{"formula": "reduced-density amorphous InGaZnO4 (ρ = 5.24 g cm⁻³)", "case": "Zn atom (bonded to 4 O; 2.40 Å from the defect) at interstitial H (charge +1; as a hydroxyl; nearest metals Zn at 2.4 Å, In at 2.6 Å, Zn at 2.6 Å, Zn at 2.8 Å and In at 2.9 Å)", "xc": "r²SCAN", "remark": "not checked against measurements; a learned potential made the glass; without the cell's charged background, about 0.2 eV higher per unit of positive charge; with the core hole its sign may differ", "initial-state Zn 1s binding-energy shift (relative to its element's mean in the defect-free film) [eV]": 0.69, "initial-state Zn 1s binding-energy shift (relative to the same atom without the defect) [eV]": 0.55}
{"formula": "amorphous In-Ga-Zn oxide (In:Ga:Zn = 1:1:2)", "case": "Zn atom (bonded to 4 O; 3.66 Å from the defect) at interstitial H (charge +1; as a hydroxyl; nearest metals Zn at 2.3 Å, In at 2.5 Å, Zn at 2.6 Å, In at 2.7 Å and Zn at 3.2 Å)", "xc": "r²SCAN", "remark": "not checked against measurements; a learned potential made the glass; without the cell's charged background, about 0.2 eV higher per unit of positive charge; with the core hole its sign may differ", "initial-state Zn 1s binding-energy shift (relative to its element's mean in the defect-free film) [eV]": 0.13, "initial-state Zn 1s binding-energy shift (relative to the same atom without the defect) [eV]": 0.04}
{"formula": "a-InGaZnO (In:Ga:Zn = 5:1:6)", "case": "Zn atom (bonded to 4 O; 3.14 Å from the defect) at an O vacancy holding two H (charge 0; as two H on metals; the missing O was bonded to 1 In, 1 Ga and 1 Zn; nearest metals Zn at 1.9 Å, Ga at 1.9 Å, In at 2.3 Å, Zn at 3.4 Å and Zn at 3.5 Å)", "xc": "r²SCAN", "remark": "not checked against measurements; a learned potential made the glass; with the core hole its sign may differ", "initial-state Zn 1s binding-energy shift (relative to its element's mean in the defect-free film) [eV]": 0.04, "initial-state Zn 1s binding-energy shift (relative to the same atom without the defect) [eV]": -0.08}
{"formula": "a-InGaZnO (In:Ga:Zn = 1:1:4)", "case": "Zn atom (bonded to 4 O; 3.67 Å from the defect) at an O vacancy holding one H (charge -1; as H on metal; the missing O was bonded to 2 Ga and 1 Zn; nearest metals Ga at 1.8 Å, Zn at 1.9 Å, Ga at 2.7 Å, Ga at 3.1 Å and Ga at 3.4 Å)", "xc": "r²SCAN", "remark": "not checked against measurements; a learned potential made the glass; it may ionize in a larger cell; metals trap two of the electrons, and in HSE06 such forms are almost never as stable as charge +1; without the cell's charged background, about 0.2 eV higher per unit of positive charge; with the core hole its sign may differ", "initial-state Zn 1s binding-energy shift (relative to its element's mean in the defect-free film) [eV]": -0.14, "initial-state Zn 1s binding-energy shift (relative to the same atom without the defect) [eV]": -0.07}
{"formula": "amorphous In-Ga-Zn oxide (In:Ga:Zn = 1:3:6)", "case": "Zn atom (bonded to 4 O; 3.97 Å from the defect) at interstitial H (charge -1; as H on metal; nearest metals Ga at 1.6 Å, Zn at 2.1 Å, In at 2.7 Å, Zn at 3.2 Å and Ga at 3.3 Å)", "xc": "r²SCAN", "remark": "not checked against measurements; a learned potential made the glass; usually not the lowest form at this charge; includes a lasting rearrangement of the glass; without the cell's charged background, about 0.2 eV higher per unit of positive charge; with the core hole its sign may differ", "initial-state Zn 1s binding-energy shift (relative to its element's mean in the defect-free film) [eV]": -0.28, "initial-state Zn 1s binding-energy shift (relative to the same atom without the defect) [eV]": -0.01}
{"formula": "amorphous In-Zn oxide (In:Zn = 1:3)", "case": "Zn atom (bonded to 5 O; 1.97 Å from the defect) at an O vacancy holding one H (charge +1; as H on metal; the missing O was bonded to 1 In and 3 Zn; nearest metals In at 1.9 Å, Zn at 2.0 Å, Zn at 2.0 Å, Zn at 2.3 Å and Zn at 3.4 Å)", "xc": "r²SCAN", "remark": "not checked against measurements; a learned potential made the glass; includes a lasting rearrangement of the glass; without the cell's charged background, about 0.2 eV higher per unit of positive charge; with the core hole its sign may differ", "initial-state Zn 1s binding-energy shift (relative to its element's mean in the defect-free film) [eV]": 0.36, "initial-state Zn 1s binding-energy shift (relative to the same atom without the defect) [eV]": 0.35}
{"formula": "a-InGaZnO (In:Ga:Zn = 2:1:1)", "case": "Zn atom (bonded to 4 O; 3.98 Å from the defect) at an O vacancy (charge +2; the missing O was bonded to 1 In, 1 Ga and 2 Zn; nearest metals Zn at 1.9 Å, In at 2.4 Å, Zn at 2.8 Å, Ga at 2.8 Å and Ga at 3.6 Å)", "xc": "r²SCAN", "remark": "not checked against measurements; a learned potential made the glass; includes a lasting rearrangement of the glass; without the cell's charged background, about 0.2 eV higher per unit of positive charge; with the core hole its sign may differ", "initial-state Zn 1s binding-energy shift (relative to its element's mean in the defect-free film) [eV]": -0.27, "initial-state Zn 1s binding-energy shift (relative to the same atom without the defect) [eV]": -0.03}
{"formula": "amorphous In-Zn-O with In:Zn = 1:5", "case": "Zn atom (bonded to 5 O; 3.58 Å from the defect) at an O vacancy (charge 0; the missing O was bonded to 3 In and 2 Zn; nearest metals In at 1.5 Å, Zn at 2.2 Å, Zn at 2.3 Å, In at 2.6 Å and In at 2.6 Å)", "xc": "r²SCAN", "remark": "not checked against measurements; a learned potential made the glass; with the core hole its sign may differ", "initial-state Zn 1s binding-energy shift (relative to its element's mean in the defect-free film) [eV]": 0.01, "initial-state Zn 1s binding-energy shift (relative to the same atom without the defect) [eV]": 0.23}